Calculated properties

compound; system; functional; H-N distance at the transition state (a bond that the reaction forms) [Å]; Sn-O distance at the transition state (a bond that the reaction forms) [Å]; O-H distance at the transition state (a bond that the reaction breaks) [Å]; Sn-N distance at the transition state (a bond that the reaction breaks) [Å]
α-cristobalite SiO2(101) with 4.9 single silanols per nm²; reaction O-H* + SnMe(NMe2)3 → O-SnMe(NMe2)2* + HNMe2 (first ligand exchange), 1.63 nm² cell; r2SCAN+rVV10; 1.47; 2.59; 1.08; 2.14